Simulation summary

Crystal & Space group & Case & Functional & Remark & Result \\
\hline
a free-standing (011) film of 8 cation layers cut from polar orthorhombic (Pca21) ZrO2 & - & polar axis c, with 1 × (3 O replaced by 2 N) on each face per 38 Å² cell & r²SCAN+rVV10 & not checked against measurements; includes the effect of the field from its faces' net charge; it may have no barrier to the lower form; only metastable & excess energy per surface area (mean of both faces, relative to the crystal and free NH3 and H2O at 0 K) 3.777 J/m²; energy relative to the bulk monoclinic (P21/c) phase and free NH3 and H2O at 0 K 1149.7 meV per cation; energy above the lowest structure found for this film 11 meV per cation \\
protonolysis channel of the gas-phase ScCl₃ + CH₃CH(CH₃)OH reaction leading to Sc(CH₃CH(CH₃)O)Cl₂ + HCl & - & - & ωB97X-D3(BJ) & - & Sc-Cl distance (reacting bond in the first reactant) 2.27 Å; Sc-Cl Mayer bond order (reacting bond in the first reactant) 1.09; Hirshfeld charge on the Sc in the first reactant 0.70 e; H-O distance (reacting bond in the second reactant) 0.96 Å; H-O Mayer bond order (reacting bond in the second reactant) 0.98 \\
cubic Y₂O₃ & Ia3̄, no. 206 & copper at the yttrium position, on the 8a site with 6 O neighbours at a mean 2.28 Å & r²SCAN & - & distance from the Cu atom to its nearest neighbour, O (charge -1) 2.10 Å; displacement of the Cu atom from the lattice site (charge -1) 0.01 Å; distance from the Cu atom to its nearest neighbour, O (charge -2) 1.87 Å; displacement of the Cu atom from the lattice site (charge -2) 1.16 Å \\
Os₂Al₃ & I4/mmm, no. 139 & - & r²SCAN + SOC + Boltzmann transport & the same calculation in r2SCAN missed its lab check & phonon-limited resistivity at 673 K (along a) 38.9 μΩ cm; phonon-limited resistivity at 673 K (along c) 159 μΩ cm; phonon-limited resistivity at 673 K (averaged over directions) 52.1 μΩ cm \\